* ordered Ga0.5Al0.5N (#156), biaxially strained by -1.5% in the (0001) plane: DFT (PBE) hole effective mass mh* harmonically averaged over directions 0.689 m₀, elastic strain energy 7.062 meV/atom, average in-plane stress (tensile positive) -6.766 GPa
* BaCaHfTiO6 (#216): DFT (PBE) (remark: doubtful) hole effective mass mh* harmonically averaged over directions 1.209 m₀
* ScAlO3 (#12), +4.5% (001) biaxial strain, out-of-plane dimension fixed: DFT (PBEsol) hole effective mass mh* harmonically averaged over directions 2.401 m₀, elastic strain energy 49.71 meV/atom, average in-plane stress (tensile positive) 14.70 GPa
* Cd3F2Br4 (I4/mmm): DFT (PBE) (remark: doubtful) hole effective mass mh* harmonically averaged over directions 1.506 m₀
* CdIn2Se2Te2 (#5), +1.5% [100] uniaxial strain: DFT (PBE) hole effective mass mh* harmonically averaged over directions 0.209 m₀, elastic strain energy 0.850 meV/atom, uniaxial normal stress (compression negative) 0.616 GPa
* InGaAl4Sb6 (P3m1): PBE+D3(BJ) hole effective mass mh* harmonically averaged over directions 0.150 m₀
* wurtzite BeS: r2SCAN meta-GGA hole effective mass mh* harmonically averaged over directions 0.585 m₀
* Li2P2Te3S3 (#8): DFT (PBE) (remark: doubtful) hole effective mass mh* harmonically averaged over directions 0.709 m₀
* BeS2 (#66), biaxially strained by +1.5% in the (001) plane: SCAN hole effective mass mh* harmonically averaged over directions 0.301 m₀, elastic strain energy 3.411 meV/atom, average in-plane stress (tensile positive) 1.742 GPa
* Ca3AsSb (#25), biaxially strained by +1% in the (001) plane: RPBE (remark: doubtful) hole effective mass mh* harmonically averaged over directions 0.756 m₀
* ordered Sn0.5Ge0.5S2 (#10): PBE+D3(BJ) (remark: doubtful) hole effective mass mh* harmonically averaged over directions 0.789 m₀
* SiS2-type BeCl2, biaxially strained by +2% in the (100) plane: r²SCAN+D3(BJ) hole effective mass mh* harmonically averaged over directions 2.892 m₀, elastic strain energy 2.496 meV/atom, average in-plane stress (tensile positive) 0.898 GPa